First-principles data

1. LaO8SmTa2 in P21: r2SCAN volume 13.3 Å³/atom